Simulation summary

| Crystal | Symmetry | Functional | Remark | Magnetic moment [μ_B/atom] |
|---|---|---|---|---|
| CaNiRh | P4122 | r2SCAN | - | 0.00 |
| cubic MgCl$_{2}$ | Pa$\bar{3}$, #205 | vdW-DF-cx | - | 0.00 |
| monoclinic MnFeO$_{3}$(OH) | Pc, #7 | r2SCAN+U | - | 0.00 |
| tetragonal Na$_{5}$Au$_{3}$O$_{2}$ | P4/mmm, #123 | r2SCAN | - | 0.00 |
| orthorhombic Mn$_{2}$SnSe$_{4}$ | Cmmm, #65 | r2SCAN | - | 0.00 |
| cubic V$_{2}$MoFe$_{2}$Be$_{18}$ | Fd$\bar{3}$m, #227 | r2SCAN | the magnetic order is undecided | 0.32 |
| scheelite-type CaMoO$_{4}$ | - | r2SCAN+U | - | 0.00 |
| Cu2FeCrS4 | I-42m | r2SCAN | - | 0.25 |
| monoclinic KCr$_{5}$Te$_{6}$Se$_{2}$ | C2/m, #12 | r2SCAN | - | 1.07 |
| BaAgFeIrO6 | R3 | r2SCAN+U | - | 0.00 |
| CsTl2TaS4 | I-42m | r2SCAN | - | 0.00 |
| triclinic CoNbBr$_{6}$ | P1, #1 | r2SCAN+U+rVV10 | - | 0.25 |
| monoclinic Zr$_{2}$Te$_{3}$I$_{4}$ | Cm, #8 | r2SCAN+D4 | - | 0.00 |
| tetragonal TaPt$_{2}$ | I4/mmm, #139 | r2SCAN | - | 0.00 |
| orthorhombic HfTiMn$_{2}$Al$_{2}$ | Imm2, #44 | r2SCAN | - | 0.00 |
| tetragonal NiMnAc$_{2}$O$_{6}$ | I4/m, #87 | r2SCAN+U | - | 0.50 |
| orthorhombic KInI$_{4}$ | I222, #23 | r2SCAN | - | 0.00 |
| orthorhombic NaAuGe | Imm2, #44 | r2SCAN | - | 0.00 |
| PaNiGa | P-62m | r2SCAN | - | 0.16 |
| orthorhombic BeVSiO$_{4}$ | Cmcm, #63 | r2SCAN+U | - | 0.00 |
| monoclinic Cu$_{3}$(OH)$_{2}$F$_{4}$ | P2$_{1}$/c, #14 | r2SCAN | the magnetic order is undecided | 0.09 |
| MnTlAs | P4/nmm | PBE | - | 0.00 |
| cubic ScOs$_{2}$ | Fd$\bar{3}$m, #227 | r2SCAN | - | 0.00 |
| tetragonal Cu$_{2}$ZnGeTe$_{4}$ | I$\bar{4}$2m, #121 | HSE06 | - | 0.00 |
| cubic K$_{3}$YF$_{6}$ | Fm$\bar{3}$m, #225 | r2SCAN+rVV10 | - | 0.00 |
| orthorhombic AsOBr$_{3}$ | Pnma, #62 | r2SCAN+rVV10 | - | 0.00 |
| NiIrBe2 | Fm-3m | r2SCAN | - | 0.00 |
| trigonal Mn$_{3}$Si$_{2}$O$_{5}$(OH)$_{4}$ | P31m, #157 | PBE | - | 0.28 |
| tetragonal LiAlS$_{2}$ | I$\bar{4}$2d, #122 | HSE06 | - | 0.00 |
| hexagonal Ti$_{2}$SbS | P6$_{3}$/mmc, #194 | PBE | - | 0.00 |
| monoclinic Cs$_{2}$NaMn$_{3}$F$_{12}$ | C2/m, #12 | PBE | - | 0.67 |
| delafossite YCuO$_{2}$ | R$\bar{3}$m, #166 | PBEsol | - | 0.00 |